DFT results

PBEsol gives Bi1 O3 Ti1 (Pm-3m) a density ρ of 8.392 g cm⁻³, a mean nearest-neighbour distance of 2.123 Å, a lattice constant a of 3.922 Å and a mean Ti-site bond distance (CN = 6) of 1.961 Å.

PBEsol predicts that Cu1 Pr2 S4 (I4/mmm) has a density ρ of 5.579 g cm⁻³, a mean nearest-neighbour distance of 2.489 Å, a lattice constant a of 4.347 Å, a unit cell dimension c of 14.92 Å and a mean Pr-site bond distance (CN = 9) of 3.021 Å.